## orthorhombic SnGeSeTe in Pmn2_1
rev-vdW-DF2 results
remark: doubtful: the gap is so narrow that the bands may be inverted
hole effective mass m_h* harmonically averaged over directions: 0.205 m_e

## GaAlAs2 in P3m1
PBE results
hole effective mass m_h* harmonically averaged over directions: 0.167 m_e